Q: What does SevenNet-l3i5 (machine-learned potential) give for the Zn_Fe defect in FePdNi2N in No. 123 (1 in 6)?
A: The substitution energy is -0.21 eV.

Q: What does PET-MAD-S 1.6 (machine-learned potential) give for the Sn_Zr defect (site 4 of 4) in Zr5Te6 in No. 164 (1 in 15)?
A: The substitution energy is 2.43 eV.